Simulation summary

Crystal, Space group, Case, Method, Remark, Formation energy [eV/atom]
SnSSe, -, sheet, DFT (PBE), -, -0.34
YAl2N3, Cm, -, PET-MAD-S 1.6 (machine-learned potential), -, -1.53
orthorhombic Mn₇FeNi₈, "Fmmm, orthorhombic", -, DFT (LDA), doubtful: it includes the strain energy of another functional's geometry, 0.23
rhombohedral InAlO₃, "R3m, rhombohedral", -, DFT (r2SCAN), doubtful: it includes the strain energy of another functional's geometry, -2.13
zircon-type yttrium phosphate, -, -, DFT (r2SCAN), -, -3.36
PbSiGe2, R3m, -, DFT (PBE), -, 0.23
rhombohedral CdPbSTe, "R3m, rhombohedral", -, DFT (PBEsol), -, -0.39
orthorhombic CsBaClI₂, "Pmmm, orthorhombic", -, DFT (PBEsol), -, -1.98
monoclinic Ga₄PAs₃, "Pm, monoclinic", -, PBE+D3(BJ), -, -0.33
HfZrNb2Si4, Pmm2, -, DFT (PBEsol), -, -0.51
tetragonal CsCdIBr₂, "P4/mmm, tetragonal", -, DFT (PBE), -, -1.23
rhombohedral CdZnHf₂O₆, "R3, rhombohedral", -, MACE-MPA-0 (machine-learned potential), -, -2.71